First-principles data

Q: What does r²SCAN-D4/SMD//B3LYP-D4 give for the aqueous cleavage of the Sn-O bond of Sn(CH3)(OH)2-OSn(OH)2CH3 (a cluster model of a tin-oxo resist) by HF with H3O⁺ (3 further explicit waters, etchant at 1 mol/L, its parts already together, a path on which the metal first binds the new group) (remark: this method missed its lab check; includes the metal's uptake of water; the metal may hold too few waters; forms with a further bridge, which can be much lower, were left out)?
A: The ΔGRC relative to isolated reactants (T = 25 °C) is -65.6 kJ/mol, the ΔG(INT) relative to isolated reactants (bond unbroken, new metal-bound group other than H₂O, T = 25 °C) is -97.1 kJ/mol, the ΔG(separated reactants → TS2) for Sn–O bond cleavage with transfer of hydrogen at 25 °C is -65.4 kJ/mol and the Gibbs free energy of the product complex relative to the separated reactants at 25 °C is -84.2 kJ/mol.